Computed values

H interstitial in amorphous In-Ga-Zn-O (In:Ga:Zn = 3:1:1), -1 charge, hydroxyl H on an O linked to Ga at 1.88, 2.02 Å, next O at 1.97 Å from H
functional: r2SCAN meta-GGA
remark: a learned potential made the glass; this method's wavenumbers just missed their lab check
harmonic vibrational frequency of the O-H stretch: 3534 cm⁻¹
O–H bond length: 0.975 Å
net charge on H by Bader partitioning: 0.60 e

sinoite (disilicon dinitride oxide), carbon–vacancy complex (C_N–V_N), charge +3, spin 1/2, about C1 symmetry, nucleus: O with 2 Si at 1.61 to 1.64 Å, 2.76 Å from the atom with the most spin
functional: HSE06 hybrid DFT
isotropic ¹⁷O hyperfine constant A_iso: -17.5 MHz
anisotropic ¹⁷O hyperfine coupling constant b (A∥ = a + 2b): -3.49 MHz
electric quadrupole interaction constant eQV_zz/h of O-17: -5.30 MHz
EFG asymmetry parameter η: 0.17
net spin within the atom's Voronoi cell: 0.022 electrons
local s-channel spin population (PAW-sphere projection): 0.002 electrons

reduced-density amorphous InGaZnO₄ (ρ = 5.24 g cm⁻³), O atom (neighbours Ga at 1.81 Å (which has 4 O), Ga at 1.86 Å (3 O), In at 2.39 Å (4 O); 3.21 Å from the defect) at an O vacancy holding one H (charge -1; as H on metal; the missing O was bonded to 2 Ga and 1 Zn; nearest metals Ga at 2.0 Å, Ga at 2.2 Å, In at 2.6 Å, Zn at 2.6 Å and Ga at 3.3 Å)
functional: r²SCAN ΔSCF
remark: not checked against measurements; a learned potential made the glass; it may ionize in a larger cell; metals trap two of the electrons, and in HSE06 such forms are almost never as stable as charge +1; without the cell's charged background, about 0.2 eV higher per unit of positive charge
ΔE_B(O 1s) with respect to the pristine-film O average: -0.77 eV

copper in Fm-3m, (111) cleavage through a layer of substitutional Sc on Cu sites, Γ_Sc = 4.52 nm⁻² (1 per 4 primitive 2D cells), cell charge q = 0, cleaved between atomic planes spaced by 2.06 Å
functional: RPBE on rescaled r²SCAN geometries
remark: not checked against measurements
relaxed work of separation W_sep (both surfaces combined): 1.894 J/m^2

pristine Ru(0001), reaction HfCp(NMe2)3 → Hf(C5H5)(NMe2)2* + NMe2* (HfCp(NMe2)3 = (cyclopentadienyl)tris(dimethylamido)hafnium) at a full inhibitor layer of butanethiol (bound by BuSH → C4H9S* + ½ H2; 5.7 per nm²), less one molecule per cell,, in-plane cell area 1.57 nm²
functional: optB88-vdW//r²SCAN+rVV10
remark: not checked against measurements; from a constrained structure, not a true saddle
saddle-point energy relative to the isolated reactants: 4.28 eV
activation barrier relative to the adsorbed state: 5.21 eV
inhibitor-induced shift in transition-state energy (inhibited minus uninhibited surface, each at its best site): 5.99 eV

C₂H₄/Ge(100)-p(2×2), clean surface with buckled dimers, molecularly adsorbed at 0.78 per nm²
functional: r²SCAN+rVV10
substrate deformation energy E_def,sub: 0.55 eV
E(adsorbate in adsorbed geometry) − E(relaxed free adsorbate): 2.20 eV
interaction energy of the strained adsorbate and surface in the distortion/interaction analysis: -4.19 eV
change in nonlocal dispersion energy on adsorption: -0.18 eV
ΔZPE_ads: 0.06 eV
highest-frequency harmonic mode of the adsorbate: 3119 cm⁻¹

gaseous Al(CH2CHCH2)(N(CH3)2)2, 10 Pa in 100 Pa of N2
functional: unimolecular rate theory on ωB97M-V//PBE0-D3(BJ)
remark: this method missed its lab check on main-group rates
log10(total rate constant/s⁻¹) for single-step unimolecular thermal decomposition at 100 °C: -9.5
log10(total rate constant/s⁻¹) for single-step unimolecular thermal decomposition at 200 °C: -4.8
log10(total rate constant/s⁻¹) for single-step unimolecular thermal decomposition at 300 °C: -1.7
log10(total rate constant/s⁻¹) for single-step unimolecular thermal decomposition at 400 °C: 0.5
T at which k_uni,tot = 0.01 s⁻¹ (one-step decomposition): 285 °C

initially clean Pd(110) after adsorption of 2.3 Cl atoms per nm², reaction HCl(g) → Cl(surface) + 1/2 H2(g), 0.86 nm² slab cell
functional: rev-vdW-DF2//r²SCAN+rVV10
remark: r2SCAN+rVV10 missed its lab check; its electronic state is in doubt; r2SCAN+rVV10's magnetism here may be an artefact
average reaction energy from zero to this coverage: -1.08 eV